Simulation summary

formula	symmetry	theory	splitting of the top two valence bands [eV]
MgPdO3	R3c, no. 161	DFT-r2SCAN	0.16